DFT results

1. ordered In$_{0.5}$Ga$_{0.5}$Se$_{0.5}$Te$_{0.5}$, neutral Se vacancy in a sheet, 36-atom host supercell, chemical potentials taken from the elemental phases: DFT (PBEsol) defect formation energy 3.16 eV
2. sodium manganese oxide (NaMnO$_2$) (space group P-1, triclinic), neutral Na vacancy, periodic cell with 24 atoms: DFT (PBE) theoretical largest spacing between adjacent energy levels near the Fermi level 0.758 eV, theoretical ε(lowest unoccupied) − ε(highest occupied) 0.758 eV
3. PdSeS (space group Pca2$_1$, orthorhombic), (010)-oriented surface, 5.7 Å thick layer: optB88-vdW (remark: doubtful: it includes the strain energy of another functional's geometry) E$_{surf}$ 0.57 J/m²
4. ordered Mg$_{0.625}$Zn$_{0.375}$O (space group I4/mmm, tetragonal): PBEsol+D3(BJ) cell volume per atom 9.3 Å³/atom
5. silver copper sulfide (AgCuS$_2$) (space group P2$_1$/c, monoclinic): PET-OMat-S (machine-learned potential) (remark: doubtful: it relaxed to a cell whose proportions differ from the given one's by over 8%) formation energy per atom -0.06 eV per atom
6. Be8Cu2MgCd (space group P-4m2), Ni substituting for Cu, 1 in 8: DFT (PBE) electronic DOS in a window of about ±0.4 eV centered on the Fermi energy 0.156 states/eV per atom
7. GaAlAsSb (space group P3m1), (11-20) surface, 4.2 Å film: HSE06@PBE ionization potential 5.71 eV
8. Ge (space group P43212), (001) surface, 5.4 Å film, hydrogen-capped: DFT (PBE) ionization potential 5.22 eV
9. NaCl-type YbS, (001)-oriented surface, 14.1 Å thick layer: HSEsol (remark: 4f levels left out) theoretical energy gap 2.78 eV; vs expt.: bulk YbS (Fm-3m): optical gap 1.1 eV (optical absorption)
10. MgSiN$_2$ (space group P3m1, trigonal), (11-20)-oriented surface, 10.8 Å thick layer: DFT (PBEsol) E$_{surf}$ 0.90 J/m²
11. NiCuAl (space group I4mm), Ga substituting for Al, 1 in 9: PW91 electronic DOS in a window of about ±0.4 eV centered on the Fermi energy 0.432 states/eV per atom
12. ordered MoSe$_{1.5}$Te$_{0.5}$ (space group P3m1, trigonal): PBE+D3(BJ) a 3.331 Å, unit cell dimension c 25.92 Å
13. Li$_2$AuGa intermetallic (space group F-43m, cubic), (110)-oriented surface, 8.7 Å thick layer: r²SCAN+SOC vacuum work function 3.92 eV
14. TiPS$_3$ (space group R-3, rhombohedral), 2D sheet, 1 ML: optB86b-vdW (remark: doubtful: it includes the strain energy of another functional's geometry) cleaving energy 0.38 J/m²
15. Hg$_3$In intermetallic (space group Pmmn, orthorhombic): DFT (PBE) cell volume per atom 27.2 Å³/atom
16. ordered PbZr$_{0.5}$Ti$_{0.5}$O$_3$ (space group Amm2, orthorhombic), (010)-oriented surface, 12.0 Å thick layer: BLYP (remark: doubtful: it includes the strain energy of another functional's geometry) E$_{surf}$ 0.56 J/m²
17. zirconium tin selenide (ZrSnSe$_4$) (space group P2/m, monoclinic), 2D sheet, 1 ML: vdW-DF-cx electronic DOS in a window of about ±0.2 eV centered on the Fermi energy 0.206 states/eV per atom
18. delafossite CuInO2 (space group R-3m), (11-20) surface, 8.4 Å film: PBE+D3 electron affinity χ 4.49 eV
19. ordered Sc$_{0.75}$In$_{0.25}$N (space group Pmmm, orthorhombic), neutral N vacancy (site 2 of 3), 32-atom host supercell, chemical potentials taken from the elemental phases: DFT-LDA defect formation energy 2.64 eV
20. TiMo$_2$ intermetallic (space group Fmmm, orthorhombic), (001)-oriented surface, 6.6 Å thick layer: DFT (PBEsol) electronic DOS in a window of about ±0.2 eV centered on the Fermi energy 1.165 states/eV per atom
21. beta-ZrSi, (010)-oriented surface, 14.9 Å thick layer: DFT (PBEsol) (remark: doubtful: it includes the strain energy of another functional's geometry) E$_{surf}$ 2.22 J/m²
22. rock salt MgS, (001)-oriented surface, 15.5 Å thick layer: r2SCAN meta-GGA electron affinity χ 2.25 eV
23. Mn$_2$Au$_5$ intermetallic (space group C2/m, monoclinic), (100)-oriented surface, 9.0 Å thick layer: PET-OMat-S (machine-learned potential) E$_{surf}$ 1.12 J/m²
24. ordered Ge$_{0.5}$Si$_{0.5}$P (space group Cm, monoclinic), (010)-oriented surface, 8.6 Å thick layer: DFT-LDA electronic DOS in a window of about ±0.2 eV centered on the Fermi energy 0.249 states/eV per atom
25. CdI2-type SnSe$_2$, 2D sheet, number of layers: 4: PBE+D3(BJ) ionization potential 5.86 eV
26. Ga$_2$CS (space group R3m, rhombohedral), (11-20)-oriented surface, 7.0 Å thick layer: DFT (PBEsol) E$_{surf}$ 1.13 J/m²
27. ordered AlP$_{0.2}$Sb$_{0.4}$As$_{0.4}$ (space group Cm, monoclinic): revPBE+D3(BJ) (remark: doubtful: it includes the strain energy of another functional's geometry) energy of mixing ΔE$_{mix}$ (reference states: Al$_5$PAs$_4$ and Al$_5$PSb$_4$, both in space group Imm2) 16.59 meV atom⁻¹
28. ordered In$_{0.5}$Ga$_{0.5}$N (space group R3m, rhombohedral), (11-20)-oriented surface, 10.2 Å thick layer: DFT (PBEsol) (remark: doubtful: it includes the strain energy of another functional's geometry) E$_{surf}$ 1.49 J/m²
29. ordered W$_{0.5}$Mo$_{0.5}$N (space group Pmc2$_1$, orthorhombic), Ta substitutional on W, 12.5% Ta substitution: DFT (PBEsol) a 2.840 Å, unit-cell parameter b 4.927 Å, unit cell dimension c 5.688 Å, mean distance between the dopant and its 6 nearest neighbours 2.176 Å, change in cell volume per atom 0.261 %
30. rock salt BaS (space group Fm-3m, cubic), Br substitutional on S, on 1 of 16 sublattice sites: PET-OMat-S (machine-learned potential) ΔE$_{sub}$ 0.19 eV
31. TlVO3 (space group Pbcm), (010) surface, 5.5 Å film: PET-OMAD-S (machine-learned potential) E$_{surf}$ 0.21 J/m²
32. rock-salt NaF (space group Fm-3m), (001) surface, 13.9 Å film: HSE06@PBE electron affinity χ 0.87 eV